MoSSe (Cm, no. 8), atomically thin sheet, 2 ML by HSE06@PBE (remark: doubtful) => ionization potential (IP) 5.04 eV
MoW2S3Te3, sheet by r2SCAN+D3(BJ) (remark: doubtful) => ionization potential (IP) 5.94 eV
(110)-oriented zinc-blende GaN surface (F-43m, no. 216), 6.4 Å slab by LDA => ionization potential (IP) 6.18 eV [experiment: GaN (P63mc): ionisation energy = 7.5 eV (p-type; sum of electron affinity and band gap)]
ordered InSe$_{0.5}$S$_{0.5}$ (P6$_{3}$mc, no. 186), atomically thin sheet, 2 ML by LDA (remark: doubtful) => ionization potential (IP) 5.80 eV